Simulation summary

According to transition-state theory on PBEsol with r²SCAN+rVV10's prefactor, a single Ir adatom on W(110) under 1.5% of biaxial tension (remark: not checked against measurements) has a surface-diffusion hop rate per path, lowest-barrier direction, 25 °C of 0.00073 s⁻¹, a surface-diffusion hop rate per path, lowest-barrier direction, 100 °C of 0.79 s⁻¹, a surface-diffusion hop rate per path, lowest-barrier direction, 250 °C of 2200 s⁻¹ and a surface-diffusion hop rate per path, lowest-barrier direction, 400 °C of 180000 s⁻¹.
At the RPBE ΔSCF on r²SCAN+rVV10 geometries level, an O atom (bonded to H and C, and to Ru of the surface) of intact adsorbed BuOH on bare Ru(0001) (coverage 0.99 per nm²) (remark: its lab check passed, but had no case like this) shows an O 1s core-electron binding energy (CEBE) from EF on a scale anchored to one measured line of 532.91 eV.
At the HSE06-D3(BJ)//r²SCAN+rVV10 level, the reaction La(OCH3)* + F* + Si(CH3)3(OCH3)(g) → La(OCH3)2* + SiF(CH3)3(g) at a top La atom (originally bonded to 9 F) on LaF3 (0001) (1.33 nm² cell) (remark: not checked against measurements) shows a ΔE_rxn for the ligand-uptake step of -0.06 eV.
At the LAK on r²SCAN geometries level, an In atom (with a share of the trapped electrons; neighbours O at 2.14, 2.15, 2.29 and 2.31 Å; nearest metal In at 2.80 Å; 5.02 Å from the defect) at interstitial H (charge -1; as a hydroxyl; nearest metals Ga at 2.4 Å, In at 2.6 Å, Zn at 2.9 Å, Ga at 3.1 Å and Ga at 3.3 Å) in amorphous InGaZnO_x (In/Ga/Zn molar ratio 1/1/2) (remark: such values missed their lab check, which had only other elements; a learned potential made the glass; metals trap two of the electrons, and in HSE06 such forms are almost never as stable as charge +1; includes a lasting rearrangement of the glass) shows a ¹¹⁵In quadrupole coupling C_Q (eQV_zz/h) of 325 MHz and an EFG asymmetry parameter η of 0.31.
According to HSE06 hybrid DFT, interstitial Ta in B-Nb2O5 (C2/c) (with the pure elements as reservoirs) (remark: not converged with the cell's size; a lower state may be missing; the guest may have taken a host atom's site; a hybrid suits this metal reservoir poorly; not checked against measurements) has a formation energy (charge +1, Fermi level at VBM) of -4.52 eV.
According to LAK on r²SCAN geometries, an O atom (neighbours Ga at 1.87 Å (which has 5 O), Zn at 1.91 Å (4 O), In at 2.05 Å (5 O); 2.52 Å from the defect) at interstitial H (charge 0; as H on metal; nearest metals Zn at 1.8 Å, Ga at 2.7 Å, Zn at 2.8 Å, Ga at 3.1 Å and Ga at 3.2 Å) in amorphous phase of InGaZnO4 (3 K/ps quench) (remark: a learned potential made the glass; this form is never the stable one in HSE06) has a ¹⁷O isotropic hyperfine coupling constant of -29.3 MHz, an oxygen-17 principal hyperfine parameter A of smallest magnitude of -18.6 MHz, an intermediate-magnitude principal component of the oxygen-17 hyperfine interaction of -19.2 MHz and a principal value of A(¹⁷O) with the largest magnitude of -50.2 MHz.
According to RPBE//r²SCAN+rVV10, the reaction F(g) → F(surface) on F-covered Mo(110) at a coverage of 3.6 F atoms/nm², starting from the clean surface (0.84 nm² cell) (remark: r2SCAN+rVV10 missed its lab check) has a mean reaction energy between zero coverage and this coverage of -4.67 eV.
At the HSE06 on r²SCAN geometries level, a Zn atom (bonded to 4 O; 3.92 Å from the defect) at an O vacancy holding one H (charge -1; as H on metal; the missing O was bonded to 1 In, 1 Ga and 1 Zn; nearest metals In at 1.7 Å, In at 2.0 Å, In at 2.3 Å, Zn at 2.3 Å and Zn at 3.7 Å) in amorphous InGaZnO_x (In/Ga/Zn molar ratio 5/1/6) (remark: such values missed their lab check; a learned potential made the glass; the structure isn't a minimum in HSE06; metals trap two of the electrons, and in HSE06 such forms are almost never as stable as charge +1) shows a QCC C_Q for Zn-67 of -19.2 MHz.
At the r2SCAN meta-GGA level, an O atom (bonded to 2 In and 2 Zn; 3.15 Å from the defect) at interstitial H (charge -1; as H on metal; nearest metals Zn at 1.6 Å, In at 1.9 Å, In at 2.4 Å, In at 3.1 Å and In at 3.2 Å) in amorphous In-Ga-Zn oxide (In:Ga:Zn = 4:2:3) (remark: such values missed their lab check; a learned potential made the glass; usually not the lowest form at this charge; includes a lasting rearrangement of the glass) shows an oxygen-17 quadrupolar coupling C_Q of 2.43 MHz and an EFG asymmetry parameter η of 0.54.
According to r²SCAN+rVV10//rev-vdW-DF2, the elementary step CH2C(N)NH* → CH2C(N)N* + H* at the Ni/Si-terminated (111) surface of NiSi (remark: the same calculation in rev-vdW-DF2 missed its lab check; the surface itself rearranges) has a forward barrier Ea,fwd, referenced to the adsorbed reactant of 1.41 eV.
According to optB88-vdW//rev-vdW-DF2, N–O bond cleavage in adsorbed NO on Ir(211), leaving N* and O* (remark: not checked against measurements) has a surface reaction energy ΔE, each adsorbate in its own cell of -1.33 eV.
At the PBEsol on HSE06 geometries level, the Si_Al-Va_Al complex in alpha-aluminum(III) oxide (R-3c, no. 167) (charge 0, spin 1, about C1 symmetry, nucleus: Al with 6 O at 1.80 to 2.07 Å, 1.94 Å from the atom with the most spin, mean of 2 alike) shows a ²⁷Al CQ of 1.76 MHz and a Voronoi spin population of the atom of -0.004 electrons.
At the r²SCAN+rVV10 level, monoclinic (P21/c) ZrO2 with Mg on 3.12% of the cation sites and compensating vacancies on 1.56% of the O sites (clamped to the polar phase's (001) plane at +1% biaxial strain, in its own lowest orientation, one quasi-random Zr31MgO63 cell) (remark: not checked against measurements) shows an average low-frequency dielectric constant at constant strain of 20.0, a clamped static out-of-plane κ for the long axis along the film normal and the 2-fold axis in the film plane of 16.6, a mean high-frequency relative permittivity of 4.83, a lowest principal static dielectric constant at constant strain of 16.4, a median principal value of the static relative permittivity tensor, constant strain of 21.6 and a largest principal low-frequency dielectric constant, clamped (fixed strain) of 22.0.
According to r2SCAN meta-GGA, an O atom (bonded to 2 In and 2 Zn at 1.94 to 2.42 Å) in amorphous InGaZnO_x (In/Ga/Zn molar ratio 3/1/2) (defect-free, quenched sample 2) (remark: such values missed their lab check; a learned potential made the glass) has an oxygen-17 quadrupolar coupling C_Q of -2.65 MHz and an EFG asymmetry parameter η of 0.35.
At the HSE06 on r²SCAN geometries level, an O atom (neighbours Zn at 2.01 Å (which has 4 O), Zn at 2.03 Å (4 O), In at 2.20 Å (5 O), In at 2.32 Å (6 O); 3.14 Å from the defect) at an O vacancy (charge +1; the missing O was bonded to 4 Zn; nearest metals Zn at 1.9 Å, Zn at 2.1 Å, Zn at 2.3 Å, Zn at 2.4 Å and Zn at 3.4 Å) in a-InZnO (In:Zn = 1:3) (remark: a learned potential made the glass; the structure isn't a minimum in HSE06; it may ionize in a larger cell; this form is never the stable one in HSE06) shows a s-like net spin within the atom's PAW radius of 0.004 electrons and an on-site p spin magnetisation within the PAW radius of 0.026 electrons.
According to HSE06-D3(BJ)//r²SCAN+rVV10, the reaction Hf(NEtMe)4 → Hf(NEtMe)3* + NEtMe* (Hf(NEtMe)4 = tetrakis(ethylmethylamido)hafnium) on amorphous Ta2O5 with 4.7×10¹⁴ OH/cm² (1.27 nm² cell) (remark: r2SCAN+rVV10 missed its lab check on barriers; one patch of a glass that a learned potential made; other bonds change too; the slab has a lower form) has an ETS relative to the separated reactants of -1.51 eV.
According to ωB97M-V/SMD//B3LYP-D4, the aqueous cleavage of the Ge-H bond of GeH(GeH3)F-H (a cluster model of germanium) by water (3 further explicit waters, in pure water, associative path) (remark: this method missed its lab check; no saddle was found, so a constrained structure stands in for it) has a ΔE_elec of TS1 (Ge-O formation) vs. separated reactants of -17.8 kJ mol⁻¹.
According to r2SCAN meta-GGA, an O atom (bonded to 4 In; 2.98 Å from the defect) at interstitial H (charge -1; as H on metal; nearest metals In at 1.9 Å, In at 2.0 Å, In at 2.4 Å, Ga at 2.7 Å and Ga at 3.2 Å) in a-InGaO (In:Ga = 2:1) (remark: not checked against measurements; a learned potential made the glass; usually not the lowest form at this charge; without the cell's charged background, about 0.2 eV higher per unit of positive charge; with the core hole its sign may differ) has an initial-state contribution to the O 1s binding energy shift from the average over O atoms in the defect-free film of -0.43 eV and an O 1s binding energy shift without final-state effects, relative to the same atom in the absence of the defect of -0.25 eV.
According to detailed balance with unit sticking on r²SCAN+rVV10//rev-vdW-DF2, Mo/N-terminated β-Mo2N(001) with adsorbed MoO2 (remark: the same calculation in rev-vdW-DF2 missed its lab check on binding energies) has a log10 of the desorption rate constant in s⁻¹ at 200 °C of -50.3, a log10 of the desorption rate constant in s⁻¹ at 300 °C of -38.3 and a log10 of the desorption rate constant in s⁻¹ at 400 °C of -29.9.
According to LAK on r²SCAN geometries, a Zn atom (bonded to 4 O; 3.94 Å from the defect) at an O vacancy holding one H (charge -1; as H on metal; the missing O was bonded to 2 Ga and 1 Zn; nearest metals Ga at 1.7 Å, Zn at 1.8 Å, Ga at 2.5 Å, Zn at 3.1 Å and Zn at 3.3 Å) in a-GaZnO (Ga:Zn = 1:5) (remark: such values missed their lab check; a learned potential made the glass; metals trap two of the electrons, and in HSE06 such forms are almost never as stable as charge +1) has a QCC C_Q for Zn-67 of 20.6 MHz.
According to r²SCAN+rVV10, the ligand transfer F* + Al(CH3)3 → CH3* + AlF(CH3)2, which hands CH3 to a top Hf atom (originally bonded to 6 F) on HfF4 (100) (1.52 nm² cell) has a carbon-hafnium distance in the transition-state geometry, for the bond that forms of 2.24 angstrom, an aluminum-fluorine distance in the transition-state geometry, for the bond that forms of 1.77 angstrom, an interatomic Al-C distance in the activated complex (bond cleaved by the reaction) of 2.74 angstrom, an interatomic F-Hf distance in the activated complex (bond cleaved by the reaction) of 2.13 angstrom and a lower bound on the imaginary frequency of the transition state of 66 cm-1.
According to r²SCAN-D4//ωB97X-D3(BJ), gaseous SnH3(OSiMe3) (name: trihydrido(trimethylsiloxo)tin) (remark: not checked against measurements) has a vertical ionization potential of 9.18 eV, an AIE of 8.59 eV, an adiabatic electron affinity (EA_a) of 0.30 eV and a vertical detachment energy of the anion of 1.97 eV.
According to r²SCAN-D4//ωB97X-D3(BJ), dissociative electron attachment to gas-phase GaFBr yielding F⁻ and GaBr (remark: not checked against measurements) has a thermochemical reaction threshold ΔE(0 K) of 0.05 eV.
According to RPBE on rescaled r²SCAN geometries, the interstitial O-O pair in copper dialuminide (CuAl2) (I4/mcm, no. 140) (θ phase structure, 96-site supercell) (remark: not checked against measurements; only an order of magnitude, with no vibrational entropy) has a log₁₀ K_pair at 100 °C (dilute-limit equilibrium ratio of pair concentration to the product of isolated-solute concentrations, all per host atom) of 5.6 and a log₁₀ K_pair at 400 °C (dilute-limit equilibrium ratio of pair concentration to the product of isolated-solute concentrations, all per host atom) of 3.3.
At the PBEsol ΔSCF on r²SCAN geometries level, C on O's site next to C on O's site in monoclinic HfO2 (P21/c) (charge +2, on the O site with 3 Hf at 2.04 to 2.14 Å, atom: C with 1 C at 1.25 Å and 3 Hf at 2.34 to 2.76 Å, part of the defect) (remark: such values missed their lab check) shows a C 1s core-level binding energy shift relative to interstitial C in charge state +4 of -7.37 eV.
According to r2SCAN meta-GGA, Pt on Si's site next to interstitial H in diamond cubic Si (Fd-3m) (net spin 1 μB at charge 0 and 0 μB at charge -1) (remark: the spin is unsure) has a generalised configuration coordinate offset ΔQ between the 0 and -1 charge states of 2.62 amu^½ Å and a maximum displacement of any atom between the q = 0 and q = -1 geometries of 0.23 angstrom.
According to r²SCAN+rVV10, a pristine freestanding hexagonal SiO2 bilayer with one Cl2 molecule on it (at the transition state for passing through) has a d(COM–sheet mid-plane) of 1.10 angstrom, an acute angle between the molecule's axis and the sheet's normal of 0 degrees, a Bader charge of the molecule of -0.01 e, a shortest Cl(molecule)–O(sheet) distance of 2.75 angstrom, a shortest Cl(molecule)–Si(sheet) distance of 3.13 angstrom and a Cl-Cl bond length in the molecule of 1.977 Å.
At the r²SCAN+rVV10//rev-vdW-DF2 level, Ta((CH3)3CN)(N(CH3)2)3 adsorbed on N-terminated ε-TaN(10-11) (remark: the same calculation in rev-vdW-DF2 missed its lab check on binding energies; some starts fell apart, so it may be short-lived) shows a harmonic free energy of adsorption at 10 Pa and 200 °C of -2.68 eV, a harmonic free energy of adsorption at 10 Pa and 300 °C of -2.30 eV and a harmonic free energy of adsorption at 10 Pa and 400 °C of -1.93 eV.
At the rev-vdW-DF2 level, SiH2OC(CH3)(CHC(CH3)(O)) adsorbed on Ru/Si-terminated CsCl-type RuSi(110) shows a longest C–C bond in the adsorbed species of 1.52 angstrom, a maximum C-O bond length within the adsorbate of 1.44 angstrom, a d_O–Si of the adsorbed species of 1.74 angstrom and a maximum Si-H bond length within the adsorbate of 1.75 angstrom.
At the r²SCAN on HSE06 geometries level, N on O's site next to interstitial H in beta-Ga2O3 (C2/m) (charge +1, spin 1/2, on the O site with 3 Ga at a mean 1.87 Å, about C1 symmetry, nucleus: Ga with 3 O at 1.83 to 1.87 Å and 1 N at 1.89 Å, 1.89 Å from the atom with the most spin) (remark: this charge is never the stable one) shows a ⁶⁹Ga nuclear quadrupole coupling eQV_zz/h of 15.1 MHz and a Voronoi spin population of the atom of -0.003 electrons.
According to HSE06 on r²SCAN+rVV10 geometries, AlN:B (8.33 cat%), layered hexagonal structure with the layers fixed flat (clamped to the wurtzite phase's (0001) plane at +1% biaxial strain, one quasi-random Al44B4N48 cell) (remark: not checked against measurements) has a relative energy with respect to the wurtzite film of 338.1 meV per formula unit.
At the ωB97M-V without VV10//ωB97X-D3(BJ) level, gaseous Ir(hfac)(C2H4)2 (name: bis(ethylene)(hexafluoroacetylacetonato)iridium) (remark: not checked against measurements) shows an α_iso (static, electronic) of 23.9 Å^3.